We ran HSE06 (relaxed in HSE06) on nitrogen substituting for oxygen in amorphous indium zinc oxide with In:Zn = 1:5 (at an O site originally bonded to Zn at 2.00 Å, Zn at 2.11 Å, In at 2.15 Å, In at 2.21 Å) (remark: a learned potential made the glass; not checked against measurements, and a related check on crystals missed; one site in one model) and found that its (0/+) thermodynamic transition level below the conduction band edge is 0.27 eV, its (-/0) thermodynamic transition level below the conduction band edge is 0.52 eV, its (-/+) thermodynamic transition level above the valence band edge is 1.82 eV, its (0/+) thermodynamic transition level above the valence band edge is 1.95 eV and its (-/0) thermodynamic transition level above the valence band edge is 1.70 eV.
We ran HISS on self-trapped holes (peroxide, charge state +2) in amorphous In-Zn-O (In:Zn = 1:2) (on atoms within a few Å of an O site at the top of the valence band, originally bonded to Zn at 1.92 Å, Zn at 1.94 Å, In at 2.09 Å, Zn at 2.10 Å) (remark: a learned potential made the glass; not checked against measurements, and a related check on crystals missed; one site in one model) and found that its (0/2+) thermodynamic transition level below the conduction band edge is 1.86 eV and its (0/2+) thermodynamic transition level above the valence band edge is 1.04 eV.
When the F_O defect in a-In-Ga-Zn-O with a cation ratio of In:Ga:Zn = 1:2:1 (at an O site originally bonded to Ga at 1.85 Å, Ga at 1.86 Å, In at 2.22 Å) is calculated with HSE06 (relaxed in HSE06) (remark: a learned potential made the glass; not checked against measurements; one site in one model), the (-/+) thermodynamic transition level below the conduction band edge is -0.52 eV.
We ran r²SCAN on O interstitial in 2:1:3 (In:Ga:Zn) amorphous In-Ga-Zn oxide (at a site where it rests at charge 0 as a peroxide ion, with O bonded to Zn at 2.14 Å, In at 2.27 Å, In at 2.34 Å, and O bonded to Zn at 2.06 Å, Zn at 2.07 Å, Ga at 2.23 Å) (remark: a learned potential made the glass; not checked against measurements, and a related check on crystals missed; the RPA puts such levels lower in energy; one site in one model; includes a lasting rearrangement of the glass) and found that its (2-/0) thermodynamic transition level below the conduction band edge is 0.00 eV.
We ran HSE06 (relaxed in HSE06) on nitrogen substituting for oxygen in amorphous gallium zinc oxide with Ga:Zn = 1:5 (at an O site originally bonded to Ga at 1.80 Å, Ga at 1.82 Å, Zn at 1.96 Å) (remark: a learned potential made the glass; not checked against measurements, and a related check on crystals missed; the RPA puts such levels lower in energy; one site in one model; includes a lasting rearrangement of the glass) and found that its (-/+) thermodynamic transition level below the conduction band edge is 1.18 eV.
We ran r²SCAN on an O vacancy in amorphous In-Ga-Zn oxide (In:Ga:Zn = 3:1:1) (168-atom sample no. 8) (remark: a learned potential made the glass; not checked against measurements; the RPA puts such levels lower in energy) and found that its (+2/0) charge transition level below the conduction band minimum, between the most stable site of each charge state is -0.80 eV.
We ran HSE06 on a-In-Ga-O (In:Ga = 1:5) containing an O_i defect (at a site where it rests at charge 0 as a peroxide ion, with O bonded to Ga at 1.96 Å, Ga at 1.98 Å, and O bonded to In at 2.06 Å, In at 2.26 Å) (remark: a learned potential made the glass; not checked against measurements, and a related check on crystals missed; a single hole may be bound too weakly; one site in one model) and found that its (-/0) thermodynamic transition level below the conduction band edge is 0.98 eV, its (2-/-) thermodynamic transition level below the conduction band edge is 1.81 eV, its (-/0) thermodynamic transition level above the valence band edge is 2.06 eV and its (2-/-) thermodynamic transition level above the valence band edge is 1.22 eV.
When fluorine substituting for oxygen in amorphous indium gallium oxide with In:Ga = 1:2 (at an O site originally bonded to Ga at 1.83 Å, In at 2.06 Å, In at 2.15 Å) is calculated with HSE06 (relaxed in HSE06) (remark: a learned potential made the glass; not checked against measurements; one site in one model), the (-/+) thermodynamic transition level below the conduction band edge is 0.02 eV.
We ran HISS on the N_O defect in a-In-Ga-Zn-O with a cation ratio of In:Ga:Zn = 5:1:6 (at an O site originally bonded to Zn at 1.91 Å, Zn at 1.93 Å, Zn at 1.94 Å, Zn at 1.98 Å) (remark: a learned potential made the glass; not checked against measurements, and a related check on crystals missed; one site in one model) and found that its (-/+) thermodynamic transition level below the conduction band edge is 1.45 eV and its (-/+) thermodynamic transition level above the valence band edge is 1.58 eV.
When h-BN (monolayer, free-standing), defect: Re_B is calculated with r²SCAN+rVV10 (remark: the conduction band edge is a weakly bound state; such values missed their lab check), the (0/+) thermodynamic transition level below the conduction band edge is 3.79 eV and the (-/0) thermodynamic transition level below the conduction band edge is 0.64 eV.
When self-trapped holes (peroxide, charge state +2) in amorphous In-Zn-O (In:Zn = 1:3) (on atoms within a few Å of an O site at the top of the valence band, originally bonded to Zn at 1.91 Å, Zn at 2.06 Å, Zn at 2.08 Å, In at 2.15 Å) is calculated with HSE06 (remark: a learned potential made the glass; not checked against measurements, and a related check on crystals missed; one site in one model), the (0/2+) thermodynamic transition level below the conduction band edge is 1.46 eV and the (0/2+) thermodynamic transition level above the valence band edge is 0.61 eV.
We ran r²SCAN on O interstitial in 2:1:1 (In:Ga:Zn) amorphous In-Ga-Zn oxide (at a site where it rests at charge 0 as a peroxide ion, with O bonded to In at 2.19 Å, In at 2.19 Å, and O bonded to Zn at 1.94 Å, Zn at 2.04 Å) (remark: a learned potential made the glass; not checked against measurements, and a related check on crystals missed; a single hole may be bound too weakly; one site in one model) and found that its (-/0) thermodynamic transition level below the conduction band edge is 0.78 eV, its (2-/-) thermodynamic transition level below the conduction band edge is 0.81 eV, its (-/0) thermodynamic transition level above the valence band edge is 0.46 eV and its (2-/-) thermodynamic transition level above the valence band edge is 0.43 eV.